First-principles data

Task: estimate the HSE06 on r2SCAN+rVV10 geometries result for polar orthorhombic HfO₂ (space group 29) with cation-site In at 18.8% and compensating O vacancies on 4.69% of the O sublattice (cell relaxed to zero stress, single Hf₂₆In₆O₆₁ SQS, lowest-energy polarization inversion path found with no imposed uniformity, 32 f.u.) (remark: not checked against measurements).
Answer: switching barrier E_b 43.2 meV per formula unit

Task: estimate the DFT-r2SCAN result for an O atom (bonded to 1 In, 1 Ga and 2 Zn; 3.31 Å from the defect) at interstitial H (charge -1; as H on metal; nearest metals Zn at 1.6 Å, In at 1.9 Å, In at 3.0 Å, Zn at 3.3 Å and Zn at 3.3 Å) in amorphous In-Ga-Zn oxide (In:Ga:Zn = 2:2:1) (remark: not checked against measurements; a learned potential made the glass; usually not the lowest form at this charge; includes a lasting rearrangement of the glass; without the cell's charged background, about 0.2 eV higher per unit of positive charge; with the core hole its sign may differ).
Answer: initial-state O 1s core-level shift (CLS) from the mean O binding energy in the defect-free film 0.06 eV and O 1s BE shift (initial state only, same atom, defective minus pristine) -0.03 eV

Task: estimate the transition-state theory on ωB97M-V//r2SCAN+rVV10 result for the reaction O-H* + MoO2Cl2 → O-MoO2Cl* + HCl on 4H-SiC(0001) with each outermost Si atom capped by a single OH (lateral cell area 0.98 nm², under 10 Pa of gas) (remark: not checked against measurements; on the hexagonally stacked one of this polytype's two terraces).
Answer: E_a,des of the gaseous product at 250 °C (Arrhenius) 0.26 eV and log10 of the desorption rate constant of the gaseous product in s⁻¹ at 250 °C 11.9

Q: What does HISS give for V_S near the h-BN/1L-MoS₂ interface (1.5 Å into monolayer MoS₂ from interface 2, site bonded to 3 Mo) (remark: one site in one model; one charge is only metastable; not converged with the cell's size; a broken-symmetry spin state; the same calculation in HSE06 missed its lab check)?
A: The -1/-2 transition energy above the valence-band top of single-layer MoS₂ is 2.16 eV.

Task: estimate the transition-state theory with Eckart tunneling on r2SCAN-D4//ωB97X-D3(BJ) result for the gas-phase ligand exchange MoOCl4 + Al(CH3)3 → MoO(CH3)Cl3 + Al(CH3)2Cl (remark: not checked against measurements; overstated, as the saddle lies below the reactants).
Answer: decadic logarithm of the reaction rate constant in cm³ per molecule per second at 100 °C in the high-pressure limit -11.4, decadic logarithm of the reaction rate constant in cm³ per molecule per second at 200 °C in the high-pressure limit -12.2, decadic logarithm of the reaction rate constant in cm³ per molecule per second at 300 °C in the high-pressure limit -12.8 and decadic logarithm of the reaction rate constant in cm³ per molecule per second at 400 °C in the high-pressure limit -13.1

Task: estimate the binary-encounter-Bethe (BEB) theory on Hartree-Fock orbitals with an ωB97M-V threshold result for gaseous SiHClI2 (name: chlorodiiodosilane) (remark: not checked against measurements).
Answer: Maxwellian electron-impact ionization rate coefficient at T_e = 2 eV 5.9e-16 m³/s, Maxwellian electron-impact ionization rate coefficient at T_e = 3 eV 4.7e-15 m³/s, Maxwellian electron-impact ionization rate coefficient at T_e = 5 eV 2.8e-14 m³/s and Maxwellian electron-impact ionization rate coefficient at T_e = 10 eV 1.3e-13 m³/s

Q: What does LAK ΔSCF on r2SCAN geometries give for an In atom (with a share of the trapped electrons; neighbours O at 2.10, 2.11, 2.48 and 2.49 Å; H at 1.95 Å; nearest metal In at 2.77 Å; 1.43 Å from the defect) at an O vacancy holding one H (charge -1; as H on metal; the missing O was bonded to 2 In and 1 Ga; nearest metals In at 1.4 Å, In at 2.1 Å, Ga at 2.7 Å, Ga at 3.2 Å and Zn at 3.2 Å) in InGaZnO₄ (amorphous, low density, 5.53 g/cm³) (remark: not checked against measurements; a learned potential made the glass; it may ionize in a larger cell; metals trap two of the electrons, and in HSE06 such forms are almost never as stable as charge +1; without the cell's charged background, about 0.2 eV higher per unit of positive charge)?
A: The In 3d XPS binding energy shift vs. the mean over In atoms in the defect-free film is -0.59 eV.

Task: estimate the ωB97M-V//ωB97X-D3(BJ) result for gaseous TeO2Br (name: bromodioxotellurium) (remark: not checked against measurements).
Answer: adiabatic IE with rearrangement upon ionization 9.34 eV, electron affinity at the fixed neutral geometry 4.15 eV, adiabatic electron affinity 4.45 eV and first VDE of the corresponding monoanion 4.65 eV

Q: What does DFT-HSE06 give for the Be(Hf) defect in monoclinic hafnium(IV) oxide (P2₁/c, No. 14) (total spin moment of 0 μB in the 0 charge state and 1 μB in the -1 charge state, with a metastable structure in the -1 charge state) (remark: it has rearranged away from the named sites; the same atoms are lower as another defect; one charge is never the lowest (negative U))?
A: The generalised configuration coordinate offset ΔQ between the 0 and -1 charge states is 6.11 amu^½ Å and the ΔR_max between charge states 0 and -1 is 0.89 Å.

Task: estimate the HSE06 ΔSCF on r2SCAN+rVV10 geometries result for an Al atom (bonded to 3 Cl, and to O of the surface) of intact adsorbed AlCl3 on (0001) surface of α-quartz (SiO₂) with 9.7 geminal silanol groups per nm² (coverage 0.70 × 10¹⁴ cm⁻²) (remark: not checked against measurements).
Answer: Al 2p3/2 binding energy shift relative to Al bonded to 3 Cl in gas-phase AlCl₃ -1.83 eV

Q: What does ωB97M-V//ωB97X-D3(BJ) give for removal of one neutral OH fragment from the free TiF₂(OH)₂⁻ ion to leave TiF₂(OH)⁻ (remark: not checked against measurements)?
A: The D(0 K) is 4.74 eV.

Task: estimate the r2SCAN+rVV10 result for Mo(110) surface alloy with 25 at.% Al in the outermost layer (remark: the added element's arrangement is assumed).
Answer: surface d-band centre of Mo, referenced to the Fermi energy -0.09 eV